At the DFT-r2SCAN level, oxygen vacancy (V_O) in amorphous indium gallium oxide with In:Ga = 1:5 (32 sampled electron trap sites, EF at the CBM) (remark: a learned potential made the glass; not checked against measurements) shows a fraction of sites with stable charge state +2 of 78 % and a fraction of sites with stable charge state 0 of 22 %.